- F/Ti$_{5}$Si$_{3}$(0001) with Si/Ti termination, F present as an atomic layer, 4.2 F atoms/nm²: r²SCAN+rVV10 on rescaled rev-vdW-DF2 geometries (remark: the same calculation in rev-vdW-DF2 missed its lab check on pure metals; the slab may have a lower magnetic state) mean adsorption energy per F atom (F taken from gaseous HF minus ½ H2, negative if exothermic) -2.26 eV
- monoclinic hafnium(IV) oxide [P2$_{1}$/c], tantalum-on-hafnium substitution neighboring a lanthanum-on-hafnium substitution, charge -1, spin 1/2, about C1 symmetry: r²SCAN on HSE06 geometries net spin on all the Hf atoms 0.10 electrons, net spin on all the La atoms 0.00 electrons, net spin on all the O atoms 0.26 electrons, net spin on all the Ta atoms 0.63 electrons
- lone H adatom on the dehydroxylated, siloxane-reconstructed α-quartz SiO$_{2}$(0001) surface: transition-state theory on rev-vdW-DF2 (remark: the same calculation in r2SCAN+rVV10 missed its lab check on barriers; the search for paths was incomplete; the prefactor is assumed, and may be tenfold off; only a scale, as the barrier is under 3 kT) rate per path of hopping in the easiest direction (25 °C) 5.1e+12 s⁻¹, rate per path of hopping in the easiest direction (100 °C) 6.7e+12 s⁻¹, rate per path of hopping in the easiest direction (250 °C) 9.8e+12 s⁻¹, rate per path of hopping in the easiest direction (400 °C) 1.3e+13 s⁻¹
- IrF$_{6}$ + Si → IrF$_{5}$ + SiF reaction with all species adsorbed on Ir(100): RPBE//rev-vdW-DF2 (remark: the path may rise further; only an estimate, as no saddle converged) activation barrier from the separately adsorbed reactants 0.17 eV
- GaN(0001) carrying 0.75 F per outermost Ga atom, with 2.9 N/nm² each replaced by 3 F, reaction N(surface) + 3 HF(g) → 3 F(surface) + NH3(g), 1.05 nm² cell: r²SCAN+rVV10 (remark: not checked against measurements; a rebuilt layer, which a real surface needn't reach; the polar slab has an unscreened field) mean reaction energy (from zero up to this coverage) -3.07 eV, mean reaction energy (from 1.9 per nm² up to this coverage) -3.13 eV
- hydroxylated ($\bar{1}$11) face of monoclinic-phase ZrO$_{2}$ bearing 4.5 bridging OH groups per square nanometer, N atom (bonded to 2 C and Ta; one of 5 alike) of intact adsorbed Ta(NMe2)5, coverage 0.75 per nm²: r²SCAN ΔSCF on r²SCAN+rVV10 geometries (remark: its lab check passed, but had no case like this; at best metastable, as a reacted form is lower; a bond of the surface opens) core-level N 1s binding energy (from the vacuum level of the adsorbate-free surface, calibrated to one measured line) 401.66 eV
- clean Si(111)-2×2 with adatoms, band of the bend of SiH bonded to two Cl and Si (the higher in wavenumber of 2 such; one mode per cell) at the reacting site after the step SiH2Cl2(g) → SiHCl2* + H* (at an adatom and the nearest rest atom (bare Si and bare Si)), 1.5 nm² cell: PBEsol (remark: the product may have lower forms) harmonic wavenumber 729 cm-1
- Co$_{2}$Si (dicobalt silicide) [Pnma], randomly distributed Co vacancies, 3.1 per 100 lattice sites, or 5% of the Co sites, begun with parallel moments, atoms at rest, averaged over directions: PBEsol + Kubo-Greenwood (remark: may be somewhat high, as the method gives the perfect crystal a resistivity too; unreliable and perhaps mostly an artifact, as the method gives even the perfect crystal a sizable resistivity; the host has few or slow carriers, so it may be off severalfold; functionals differ widely on it; any ferromagnetism of this host is weak, and may not be real) residual resistivity of one spin channel alone (spin parallel to the starting moments) 200 μΩ cm, residual resistivity of one spin channel alone (spin antiparallel to the starting moments) 250 μΩ cm
- m-HfO$_{2}$(010) with TiN(001) top and bottom electrodes, N atom (bonded to 5 Ti at 2.01 to 2.11 Å; 2.2 Å from the defect's centre; 2.0 Å into the electrode from the electrode's outer plane) at a Ti vacancy (4.2 Å into the electrode from the electrode's outer plane) in a stack: LAK ΔSCF on r²SCAN geometries (remark: atoms' shifts narrowly missed their lab check; one small model of the interface; the stack has a lower, rebuilt form) core-level N 1s binding-energy shift (relative to the same atom without the defect) -0.61 eV
- amorphous indium-gallium oxide (1:5 In:Ga), O atom (bonded to 3 Ga at 1.83 to 2.00 Å), defect-free, quenched sample 5: LAK on r²SCAN geometries (remark: such values missed their lab check; a learned potential made the glass) quadrupole coupling C_Q of ¹⁷O 4.73 MHz
- Ge(001)-(2×1) with no spectator adsorbates around the reaction site, reaction I* + H* → HI(g) (recombinative desorption) at neighbouring atoms of two dimers in one row (Ge-I and Ge-H), 2.56 nm² cell: rev-vdW-DF2//r²SCAN+rVV10 (remark: not checked against measurements) reaction energy (to the separated products) 1.76 eV
- Bi$_{3}$SbTe$_{6}$ [R$\bar{3}$m], chromium interstitial, an ordered alloy: HSE06 distance from the Cr atom to its nearest neighbour, Te (charge +2) 2.83 Å, distance from the Cr atom to its nearest neighbour, Te (charge +1) 2.89 Å